Ge$_2$OF$_2$ [No. 12], biaxial ε$_∥$ = -0.5%, (001) plane | r2SCAN+rVV10 | lattice constant a: 8.580 Å | lattice parameter c: 4.770 Å | crystallographic density D$_x$: 4.310 g/cm3 | minimum first-shell coordination distance d$_{min}$ of Ge: 1.893 Å | strain along the (001) plane normal: 0.275 %
Cs$_4$Ni$_6$AuPb$_2$ [No. 166] | GGA-PBE | formation energy from the elements: 0.30 eV/atom
LiCuBr$_2$ [No. 115], biaxial ε$_∥$ = -0.75%, (001) plane | PBE+D3(BJ) | total (electronic + ionic) dielectric constant: 5.8
Ca$_3$Cr$_2$O$_6$ [No. 139] | PBE+U | lattice constant a: 3.872 Å | lattice parameter c: 18.84 Å
Sr2ZrTiO6 [Fm-3m] | GGA-PBEsol | V/N: 12.8 Å3/atom
ZrSi$_2$O$_6$ [No. 21], under 4.5 GPa pressure | GGA-PBEsol | V/N: 16.5 Å3/atom
wurtzite MgTe, under 6 GPa pressure | GW (G0W0@LDA) | calculated band gap: 4.10 eV [measured: MgTe (β, wurtzite, P63mc) at ambient pressure: band gap 3.49 eV (direct)]
B11 TiCu, under 8 GPa pressure | GGA-PBEsol | near-Fermi-level density of states (DOS, window half-width ≈ 0.2 eV): 0.585 states/eV per atom | average band velocity magnitude at E$_F$: 3.917 10⁵ m/s
Na4MgAg [I422] | GGA-PBEsol | near-Fermi-level density of states (DOS, window half-width ≈ 0.2 eV): 0.427 states/eV per atom
MoNbTi$_2$O$_8$ [No. 12], under 8 GPa pressure | LDA+U | total magnetic moment per atom: 0.17 μ_B/atom
ScTaGeO [No. 187] | MACE-MPA-0 (machine-learned potential) | Voigt–Reuss–Hill shear modulus: 53.23 GPa | E$_{VRH}$: 143.0 GPa | C$_{11}$: 232.3 GPa | C$_{12}$: 103.7 GPa | C$_{13}$: 123.1 GPa | C$_{33}$: 203.1 GPa
MnCoPtNi [No. 47], biaxial ε$_∥$ = +1.5%, (001) plane | PET-OMat-S (machine-learned potential) | V/N: 12.7 Å3/atom
In$_2$CuSn [No. 12], under 2 GPa pressure | GGA-PBEsol | near-Fermi-level density of states (DOS, window half-width ≈ 0.2 eV): 0.382 states/eV per atom | average band velocity magnitude at E$_F$: 11.21 10⁵ m/s
Cu$_2$PbSiO$_4$ [No. 47] | r²SCAN (remark: doubtful: it includes the strain energy of another functional's geometry) | formation energy from the elements: -0.96 eV/atom
AuAg$_3$ [No. 65] | EAM (force field) | V/N: 16.8 Å3/atom
HfSSe [No. 10], +0.5% strain applied along the [001] axis | GLLB-SC | calculated band gap: 1.15 eV